Simulation summary

formula & space group & system & functional & remark & result \\
\hline
SiO$_2$ (silica) & P3$_1$21 & (0001) face, α-quartz structure, 16.2 Å slab, cut between atomic planes 0.54 Å apart, with O outermost on both sides, reconstructed in a cell of 4.91 × 8.51 Å, for the O atom 2.33 Å below the outermost atom & DFT-r2SCAN & may depend on the slab's thickness; the slab may have begun to change phase, so it may depend on the thickness & q$_{Bader}$ -1.64 e; shortest oxygen-silicon distance 1.619 angstrom \\
gas-phase dissociation AlH2Me → AlH2 + CH3 & - & - & B2GP-PLYP-D3(BJ)//ωB97X-D3(BJ) & not checked against measurements & bond dissociation energy at 0 K 3.43 eV \\
Ge(100)-(2×1) with coadsorbed SH and H (one pair per dimer, all SH along one edge of the dimer row) & - & band of the bend of SH bonded to Ge (4 modes per cell), 1.3 nm² cell & r2SCAN+rVV10 & - & intensity-weighted band centre (harmonic) 730 cm-1; harmonic band position after H → D exchange 531 cm-1 \\
InGaZnO4 & P2/m & vacancy of Zn next to a vacancy of Zn, Ga and Zn ordered in rows, charge -1, spin 1/2, about C1 symmetry, nucleus: Ga with 5 O at 1.88 to 2.06 Å, 2.89 Å from the atom with the most spin & r2SCAN on HSE06 geometries & - & ⁶⁹Ga quadrupolar coupling constant C$_Q$ 24.0 MHz; site spin magnetisation (Voronoi-cell integration) -0.002 electrons \\
reaction Mo(PhEt)2* → Mo(cyclo[C(CHCH3)CHCHCHCHCH])(PhEt)* + H* on Mo(110) precovered with 4.6 H per nm² & - & 1.75 nm² cell, PhEt: ethylbenzene & optB88-vdW//rev-vdW-DF2 & the same calculation in rev-vdW-DF2 missed its lab check on clean surfaces' barriers; any barrier to entering the layer is left out & transition-state energy referenced to the vapor-phase reactant -1.57 eV \\
interstitially dissolved B at the [1$\bar{1}$0] symmetric tilt Σ3 (111) grain boundary in CsCl-type RuAl & - & one solute atom per 0.62 nm² & RPBE & not checked against measurements & lowest segregation energy relative to an interstitial site in bulk RuAl (negative = favored) -0.11 eV \\
aqueous C10H13N2O8³⁻ & - & singlet, protonated at amine N; ligand, in any protonation state: ethylenediaminetetraacetate & B3LYP-D4/C-PCM with no outer waters & - & N–H distance for the bond involving the most positive hydrogen atom 1.038 angstrom; zero-point energy correction 646.9 kJ/mol \\
amorphous Si$_3$N$_4$ film surface with NH$_2$ and NH site densities of 4.3 and 4.3 nm⁻², respectively & - & reaction N-H* + RuCpEt(CO)2 → N-RuEt(CO)2* + CpH (RuCpEt(CO)2 = dicarbonyl(cyclopentadienyl)(ethyl)ruthenium) at a full inhibitor layer of acetylacetone (enol) (bound by Hacac + NH2* → C5H7O2* + NH3; 3.4 per nm²), 1.16 nm² cell, gas at 10 Pa & transition-state theory on optB88-vdW//r2SCAN+rVV10 & not checked against measurements; from a constrained structure, not a true saddle; its edge-sharing tetrahedra may be unusually reactive; one patch of a glass that a learned potential made; the slab has a lower form; with estimated vibrations & log10 of the rate constant from the adsorbed state in s⁻¹ at 250 °C -40.5 \\
hydroxylated m-HfO$_2$($\bar{1}$11) with terminal and bridging OH coverages of 2.3 and 2.3 nm⁻² & - & C atom (in C9H24HfN3O3; bonded to 2 H, N and C; one of 2 alike) of the adsorbed product of the step O-Hf(NEtMe)3* + O3 → O-Hf(NEtMe)2(NMeCHMe-OOOH)* (earlier: Hf(NEtMe)4 binds at O-H and loses NEtMe as HNEtMe), coverage 0.76 per nm² & r2SCAN ΔSCF on r2SCAN+rVV10 geometries & not checked against measurements; the product may have lower forms & C 1s chemical shift referenced to the carbon atom bonded to 2 H, N and C in the free tetrakis(ethylmethylamido)hafnium molecule -0.09 eV; initial-state part of the C 1s shift (relative to C bonded to 2 H, N and C in gaseous Hf(NEtMe)4) 0.74 eV; final-state (screening) part of the C 1s shift (relative to C bonded to 2 H, N and C in gaseous Hf(NEtMe)4) -0.83 eV \\
ordered Hf$_{0.5}$Zr$_{0.5}$O$_2$ & Pc & nearest-neighbor V$_\text{Hf}$–W$_\text{Hf}$ pair, an ordered alloy, in its lowest form at each charge & DFT-HSE06 & the supercell may bias an open shell's anisotropy; not checked against measurements & E$_f$(strained) − E$_f$(unstrained) for q = -3 at E$_F$ = E$_{VBM}$, hydrostatic ΔV/V$_0$ = -1.5% 99 meV; ΔE$_{form}$ (-2% biaxial strain, (001) plane, q = -3, E$_F$ at VBM) -53 meV; ΔE^f (q = -3, E$_F$ = E$_v$, σ ∥ [100], ε = -1%) -53 meV \\
non-crystalline In–Ga–Zn oxide with [In]:[Ga]:[Zn] = 5:1:3 & - & In atom (with a share of the trapped electrons; neighbours O at 2.06, 2.13 and 2.20 Å; nearest metal Zn at 2.56 Å; 2.83 Å from the defect) at interstitial H (charge -1; as a hydroxyl; nearest metals Zn at 2.7 Å, In at 2.8 Å, In at 2.8 Å, In at 2.8 Å and Zn at 2.9 Å) & r2SCAN ΔSCF & not checked against measurements; a learned potential made the glass; it may ionize in a larger cell; metals trap two of the electrons, and in HSE06 such forms are almost never as stable as charge +1; includes a lasting rearrangement of the glass; without the cell's charged background, about 0.2 eV higher per unit of positive charge & In 3d BE shift vs. mean In BE of the defect-free film -0.37 eV \\
the gas-phase dissociative ionization e⁻ + SbEt2 → SbEt⁺ + C2H5 + 2 e⁻ & - & - & CCSD(T)//ωB97X-D3(BJ) & not checked against measurements & E$_{th}$ (thermochemical, 0 K) 9.93 eV \\
elementary step CNC(CH₂)NC* → CH₂CNC* + CN* on Ru(0001) at an N precoverage of 3.9 nm⁻² & - & surface cell area 1.02 nm² & r2SCAN+rVV10//rev-vdW-DF2 & the same calculation in rev-vdW-DF2 missed its lab check on clean surfaces' barriers; the layer rearranges into a higher form than its reference, and a lower one may exist; the search may have missed a lower arrangement of the layer & forward barrier E$_a$,fwd, referenced to the adsorbed reactant 1.17 eV; transition-state energy relative to the separately adsorbed products 1.02 eV; difference in gas-referenced transition-state energy between the covered and clean surfaces (covered − clean) 1.26 eV \\
zinc blende AlN with Zn on 16.7% of the cation sites and V on 8.33% of the cation sites & - & stress-free, one quasi-random Al36Zn8V4N48 cell & DFT-r2SCAN & the same calculation in HSE06 missed its lab check; a structure has almost no gap, so the k-mesh may be too coarse & computed electronic band gap (counting any defect levels) 0.1 eV \\
first transition state in the aqueous cleavage of the Ti-N bond of Ti(OH)3-NHTi(OH)3 (a cluster model of the oxidised surface of a nitride of Ti) by oxalic acid & - & 3 further explicit waters, etchant at 1 mol/L, a path on which the metal first binds the new group; at this point: Ti-O forms and H transfer & ωB97M-V/SMD//B3LYP-D4 & - & Wiberg bond order (WBO) of the titanium–nitrogen bond to the leaving group 0.58; IAO charge on the central Ti atom 1.52 e; IAO partial charge of the leaving nitrogen atom -0.94 e; Wiberg bond order (WBO) of the forming titanium–oxygen bond 0.04 \\
α-alumina & - & Sn$_\text{Al}$ defect & DD-RSH-CAM & this method missed its lab check & upper limit of the stable charge-state range 1 e; lowest stable charge state q -1 e \\
reaction of the H$_2$F$_3$⁻ anion with GeH$_2$(SiH$_3$)–SiH$_3$ (model compound for SiGe) that cleaves the Ge–Si linkage in water & - & 3 further explicit waters, etchant at 1 mol/L, direct path with no adduct & ωB97M-V/C-PCM//B3LYP-D4 & this method missed its lab check; the change with temperature is unreliable; ωB97M-V's barriers for Ge and SiGe are far above those from measured etch rates & log10 of the Eyring rate constant per bond (s⁻¹) at 80 °C and 1 M etchant -15.2 \\
a-TiO$_2$ with an OH site density of 4.1 sites/nm² & - & reaction O-H* + Ru(tmm)(CO)3 → O-Ru(CO)3(tmm·H)* (Ru(tmm)(CO)3 = tricarbonyl(trimethylenemethane)ruthenium) at a full inhibitor layer of bis(dimethylamino)dimethylsilane (bound by SiMe2(NMe2)2 + H* → SiC4H12N* + C2H7N; 2.0 per nm²), less one molecule per cell,, 1.46 nm² cell, gas at 10 Pa & transition-state theory on optB88-vdW//r2SCAN+rVV10 & not checked against measurements; one patch of a glass that a learned potential made; with estimated vibrations & activation energy for reaction out of the adsorbed state from the Arrhenius equation at 250 °C 1.07 eV; log10 of the rate constant from the adsorbed state in s⁻¹ at 250 °C 2.5; base-10 logarithm of the reverse rate coefficient in s⁻¹ at 250 °C 2.7; log10 of the site-normalised forward rate (s⁻¹) at 250 °C, reverse step neglected -2.9 \\
Zr-O bond breaking by H2O in the water-solvated ZrF$_3$-OZr(OH)$_3$ cluster model of ZrO$_2$ & - & 3 further explicit waters, in pure water, hydrolysis & B3LYP-D4/C-PCM & this method missed its lab check; the metal has fewer neighbors than in many solids, so may react far more easily than its film; the metal may hold too few waters; ωB97M-V's barriers on metals are below measured ones; forms with a further bridge, which can be much lower, were left out & ΔG(lower → upper point) at T = 25 °C using the barrier-determining pair from ωB97M-V 54.1 kJ/mol \\
Ir(acac)3 adsorbed on Si-terminated IrSi(011) (axes b < a < c) & - & acac: acetylacetonate & detailed balance with unit sticking on rev-vdW-DF2 & this method missed its lab check on binding energies & common logarithm of the desorption rate coefficient k$_{des}$ in s⁻¹ at 200 °C 0.7; common logarithm of the desorption rate coefficient k$_{des}$ in s⁻¹ at 300 °C 4.3; common logarithm of the desorption rate coefficient k$_{des}$ in s⁻¹ at 400 °C 6.8 \\
3R-molybdenum disulfide & R3m & Cr$_\text{i}$ defect, in the growth that favours it most, with chemical potentials relative to the elements of -0.43 eV for Cr & r2SCAN+rVV10 with HSE06 band edges & a lower state may be missing; not checked against measurements & formation energy in the +2 charge state with the Fermi level at the valence band maximum 0.34 eV; formation energy in the +1 charge state with the Fermi level at the valence band maximum 0.58 eV; formation energy in the 0 charge state with the Fermi level at the valence band maximum 1.99 eV; formation energy for E$_F$ in the middle of the band gap 1.29 eV \\
C DB backed by three Si atoms near the interface of SiO$_2$ with the polar faces of 4H-SiC, interface model 4 & - & 0.8 Å into the 4H-SiC from interface 2, the C face, (000-1), of 4H-SiC against SiO2, total charge 0, reaction: C• + H2 → C-H + H & r2SCAN+rVV10 & one path at one site in one model; the products have a lower arrangement; the same calculation in HSE06 missed its lab check & reverse barrier 0.45 eV \\
amorphous Ga-Zn oxide (Ga:Zn = 1:1) & - & metal with a share of the trapped electrons at interstitial H (charge -1; with two electrons trapped on metals) & HSE06 ΔSCF on r2SCAN geometries & not checked against measurements; a learned potential made the glass; some sites may ionize in a larger cell; most sites include a lasting rearrangement of the glass; most sites are probably less stable than at charge +1 & site-to-site variation (1σ) in the Ga 2p core-level shift across the 6 sites where the atom in question is Ga 0.34 eV; site-to-site variation (1σ) in the Zn 2p core-level shift across the 10 sites where the atom in question is Zn 0.45 eV \\
4H-silicon carbide & P6$_3$mc & nearest-neighbor B$_\text{Si}$–B$_\text{C}$ pair, 4H polytype, charge -1, spin 1/2, on the hexagonal site of Si and the quasi-cubic site of C, about Cs symmetry, nucleus: C with 1 B at 1.70 Å and 3 Si at 1.90 to 1.91 Å, 2.92 Å from the atom with the most spin, mean of 2 alike & r2SCAN on HSE06 geometries & - & site spin magnetisation (Voronoi-cell integration) 0.051 electrons \\
a single Ir adatom on Cu(100) under 1.5% of biaxial compression & - & - & DFT-PBEsol & not checked against measurements & lowest hopping diffusion barrier 1.139 eV; exchange-mechanism migration barrier of the adatom at the surface 0.866 eV \\
reactant complex of the gas-phase oxidative addition Ru(chd)(CO)2 + Si2H6 → Ru(SiH3)2(chd)(CO)2 & - & singlet; chd: 1,3-cyclohexadiene & r2SCAN-D4//ωB97X-D3(BJ) & not checked against measurements & 298 K enthalpy referenced to the isolated reactants -112.4 kJ/mol \\
bare TiN(100) surface & - & bis(ethylcyclopentadienyl)ruthenium adsorbed on a full inhibitor layer of bis(dimethylamino)dimethylsilane (bound by SiMe2(NMe2)2 → SiC4H12N* + C2H6N*; 1.1 per nm²), less one molecule per cell,, 1.78 nm² cell & r2SCAN+rVV10 & - & minimum interatomic distance between H of the adsorbed molecule and Ti of the substrate surface 2.40 angstrom; vertical distance of the precursor's Ru above the undisturbed layer's highest heavy atom 1.8 angstrom; net Bader charge of the adsorbed molecule -0.06 e \\
amorphous In-Zn oxide (In:Zn = 1:3) & - & O atom (neighbours Zn at 1.97 Å (which has 4 O), Zn at 1.99 Å (4 O), Zn at 1.99 Å (4 O), In at 2.16 Å (5 O)), defect-free, quenched sample 1, 1 eV broadening, energy scale calibrated to ZnO's measured peak & r2SCAN with half a core hole & not checked against measurements; a learned potential made the glass & σ$_{peak}$ (O K-edge absorption, 1st of 5 peaks) 0.81 Mb; O K-edge absorption cross section at the 2nd of 5 peaks 1.33 Mb; O K-edge absorption cross section at the 3rd of 5 peaks 0.88 Mb; peak absorption cross section σ$_{peak}$ at the oxygen K edge (4th peak out of 5) 0.65 Mb; peak absorption cross section σ$_{peak}$ at the oxygen K edge (5th peak out of 5) 0.42 Mb \\
gas-phase DEA reaction CCl$_3$O + e⁻ → COCl$_2$ + Cl⁻ & - & parent molecule: trichloromethoxy radical & CCSD(T)//ωB97X-D3(BJ) & not checked against measurements & E$_{th}$ (thermochemical, 0 K) -4.27 eV \\
isolated neutral Mo–Tl atom pair & - & lowest electronic state found, classical scattering by the repulsive part of the potential, by centre-of-mass energy & scalar-relativistic MP2 & not checked against measurements & momentum transfer cross-section σ$_{mt}$ at a collision energy of 100 eV 5.64 Å² \\
adsorbate-free Si(100) with buckled Si-Si dimers in a p(2×2) arrangement & - & C atom (bonded to 3 H and Ga; one of 3 alike) of intact adsorbed GaMe3, coverage 0.85 per nm² & r2SCAN ΔSCF on r2SCAN+rVV10 geometries & not checked against measurements; at best metastable, as a reacted form is lower & C 1s binding energy shift with respect to C bound to 3 H and one Ga in gaseous trimethylgallium -2.24 eV; initial-state part of the C 1s shift (relative to C bonded to 3 H and Ga in gaseous GaMe3) -0.32 eV; final-state (screening) part of the C 1s shift (relative to C bonded to 3 H and Ga in gaseous GaMe3) -1.92 eV \\
gas-phase reaction Ru(CH3)Cp(CO)2 → Ru(CH3)Cp(CO) + CO & - & - & ωB97M-V//PBE0-D3(BJ) & this method missed its lab check & ΔH_298K of reaction 193.3 kJ/mol \\